Computed values

DFT (PBEsol) predicts that V substituting for Ru in RuAl2 (Fddd) (1 in 8) has a total spin moment per cell of 2.969 μ_B and a largest atomic spin magnetic moment of 1.763 μ_B.
vdW-DF3-opt1 gives Hg4ZnSe2Te3 (Imm2) (remark: doubtful: it includes the strain energy of another functional's geometry) an enthalpy of formation of -0.16 eV/atom.
N12 gives hexagonal zirconium chromium silicide (Zr2Cr3Si) (P6_3/mmc) a density of electronic states g(E) within roughly 0.4 eV on either side of the Fermi level of 0.942 states/eV per atom.
DFT (r2SCAN) gives a (0001) slab of rhombohedral Ca-Pt-Pd compound Ca4Pt2Pd (R-3m) (7.9 Å thin film) a density of electronic states g(E) within roughly 0.2 eV on either side of the Fermi level of 0.340 states/eV per atom.
r2SCAN+D3(BJ)-ATM gives a (11-20) slab of rhombohedral Sr-Mg-Pd-Sn compound SrMgPd4Sn2 (R-3m) (9.0 Å thin film) a surface formation energy of 1.14 J/m2.
DFT (r2SCAN) predicts that monoclinic Ni-Ag-Cu-Ir compound NiAg2Cu2Ir2 (Cm) has a volume of 13.8 Å^3/atom.
PBEsol+DMFT predicts that In substituting for Al in Cu2Sb-type MnAlGe (P4/nmm) (1 in 8) has a maximum long-time d-shell magnetic moment in the paramagnetic phase of 2.288 μ_B and a maximum instantaneous local moment of a d shell of 2.794 μ_B.
r2SCAN+D3(BJ) gives a tantalum-on-tungsten substitution (site 2 of 2) in trigonal V2W2S5Se3 (P3m1) (1 in every 6 substituted) a density of electronic states g(E) within roughly 0.4 eV on either side of the Fermi level of 0.248 states/eV per atom, an electron spin polarization in an energy window around E_F of -23.71 %, a total spin moment per cell of 5.826 μ_B and a largest atomic spin magnetic moment of 0.993 μ_B.